Computed values

With LAK on r2SCAN geometries, we obtain for an O atom (bonded to 2 In and 1 Zn; to 2 In and 2 Zn without the defect; 1.67 Å from the defect) at interstitial H (charge -1; as a hydroxyl; nearest metals Zn at 2.5 Å, Zn at 2.6 Å, Zn at 2.6 Å, Zn at 2.6 Å and In at 2.7 Å) in amorphous InGaZnO_x (In/Ga/Zn molar ratio 1/1/2) (remark: such values missed their lab check; a learned potential made the glass; it may ionize in a larger cell; metals trap two of the electrons, and in HSE06 such forms are almost never as stable as charge +1; includes a lasting rearrangement of the glass) an electric quadrupole coupling constant C_Q of the O-17 nucleus of 2.49 MHz.

Calculations on a single Ti adatom on Ag(110) with r2SCAN+rVV10 (remark: this method missed its lab check on barriers; the adatom is metastable, as it's lower once it enters or rearranges the surface) yield a second-lowest directional hopping barrier for surface diffusion of 1.303 eV and an activation barrier for atomic exchange between the adatom and the surface layer of 0.208 eV.

Calculations on the ligand transfer F* + AlCl(CH3)2 → Cl* + AlF(CH3)2, which hands Cl to a top Ni atom (originally bonded to 5 F) on NiF$_{2}$(110) surface (cell area 1.20 nm²) with HSE06-D3(BJ)//r2SCAN+rVV10 (remark: not checked against measurements; the ligand ends on another atom) yield a ΔE$_{r}$ from the lowest-energy bound state found to the separated products of 2.15 eV.

With harmonic transition-state theory on rev-vdW-DF2, we obtain for the surface reaction SiCl$_{2}$(ads) → SiCl(ads) + Cl(ads) on Co/Si-terminated CoSi(100) initially covered with 10.2 O adatoms per nm² (A = 1.17 nm²) (remark: this method missed its lab check on clean surfaces' barriers; the surface itself rearranges; the layer rearranges into a lower form than its reference; the saddle has no imaginary mode on a rigid slab; counts from the reactant's rearranged layer; may include a further rebuilding of the surface) a log10(k$_{1}$/s⁻¹), forward step, T = 200 °C of 12.4, a log10(k$_{1}$/s⁻¹), forward step, T = 300 °C of 12.4 and a log10(k$_{1}$/s⁻¹), forward step, T = 400 °C of 12.4.

With r2SCAN+rVV10, we obtain for tetragonal (P42/nmc) Hf$_{0.5}$Zr$_{0.5}$O$_{2}$ doped with 12.5 at.% Ti (cation basis) (Hf$_{14}$Zr$_{14}$Ti$_{4}$O$_{64}$ SQS supercell, one configuration, matched to the polar phase's (001) plane at -2% biaxial strain, own lowest-energy orientation) (remark: this method missed its lab check; the tetragonal cell is distorted, and is tetragonal only on average) an energy relative to the polar orthorhombic Pca2_1 film of 11.2 meV per formula unit.

Calculations on the acid hydrolysis of the Si–Cl bond in Si(SiH$_{3}$)$_{3}$–Cl (a cluster model of halogen-etched silicon) by H$_{3}$O⁺ in aqueous solution (with 1 more explicit water and 1 M etchant, direct path bypassing any adduct) with r2SCAN-D4/SMD//B3LYP-D4 (remark: this method missed its lab check; rough, as its top isn't a saddle; with so few waters the barrier may be far off) yield a Gibbs energy of activation at 25 °C taken as the largest increase from the reactants or any preceding minimum of 120.9 kJ/mol and a log₁₀(k$_{TST}$/s⁻¹) per bond (25 °C, [etchant] = 1 M) of -8.4.

With r2SCAN on HSE06 geometries, we obtain for a La$_{\mathrm{Hf}}$-Si$_{\mathrm{Hf}}$ pair in HfSiO$_{4}$ [No. 141] (charge -2, spin 1/2, about C1 symmetry, nucleus: O with 1 Si at 1.63 Å and 1 Hf at 2.09 Å, 2.2 Å from the atom with the most spin) a net unpaired spin inside the atomic Voronoi polyhedron of 0.054 electrons.

Calculations on a surface Ge atom (bonded to 3 Ge, and to N of the adsorbate; 0.4 Å below the adsorbate-free surface's top heavy atom; one of 3 alike) beside reacted Sn(NMe2)4 (split into C6H18N3Sn (on Ge) and C2H6N (on Ge)) on clean Ge(100)-p(2×2) with buckled dimers (adsorbate coverage of 0.78 per nm²) with r2SCAN+rVV10 (remark: other products may be lower) yield a smallest bonded Ge–Ge distance of 2.47 Å, a maximum Ge–Ge bond length of 2.55 Å and a surface–adsorbate Ge–N bond length of 1.87 Å.

With r2SCAN+rVV10, we obtain for N-substituted m-phase Hf$_{0.5}$Zr$_{0.5}$O$_{2}$ (P21/c) with an anion-site N fraction of 3.12% and a compensating O-vacancy fraction of 1.56% (Hf$_{16}$Zr$_{16}$O$_{61}$N$_{2}$ SQS supercell, one configuration, matched to the polar phase's (111) plane at -2% biaxial strain, own lowest-energy orientation) (remark: the monoclinic phase is strongly distorted) an ECN(N) of 3.8 and an average bond length l$_{av}$ of N of 2.126 Å.

With DFT (r2SCAN), we obtain for an unsupported 1.17-nm-thick nanosheet with (010) faces, made of NiSi [No. 62] (7 layers of atoms, upper face decorated with ordered chlorine adatoms at an areal density of 3.5 nm⁻²) a N(E$_{F}$) per atom of the conductor of 0.301 states/(eV atom).

Calculations on a parallel bilayer of GaSe-type InTe with its upper layer shifted 1/6 of the cell's long diagonal from AbbA AbbA stacking (sites lettered from the bottom, anions in capitals, AbbA BccB is at 1/3) with r2SCAN+rVV10 (remark: not checked against measurements) yield a total energy minus that of the AbbA BccB stacking sequence of 63.61 meV per unit cell, an interlayer distance between facing atomic planes of 3.893 Å and an electrostatic potential jump from the vacuum below to the vacuum above of -4.7 mV.

With rev-vdW-DF2, we obtain for HCOO adsorbed on Mo(110) precovered with 4.5 N(CH3)2 per nm² (1.12 nm² cell) (remark: this method missed its lab check on clean surfaces; the layer rearranges into a higher form than its reference, and a lower one may exist; an adsorbed state may be short-lived) a formation energy taking H$_{2}$O(g), CH$_{4}$(g) and H$_{2}$(g) as reference states of 0.54 eV and an adsorption energy difference from the bare surface (positive if weaker) of 0.70 eV.